Computed values

formula, symmetry, system, method, result
LaTaN2O, Pmc21, "C substituting for N (6-fold site), 1 in 16", r2SCAN meta-GGA, length of lattice vector a 4.072 Å; unit-cell edge length b 5.712 Å; lattice parameter c 5.785 Å; average distance from the impurity site to the 2 nearest atoms 2.061 Å; volumetric strain based on volume per atom 0.901 %
Mg₂SeTe, P3m1, "(112̄0) face, 6.6-Å-thick slab", HSE06 hybrid DFT, average distance from each atom to its closest neighbor 2.578 Å; film thickness measured between the outermost atomic centers 4.938 Å; shortest interatomic distance 2.490 Å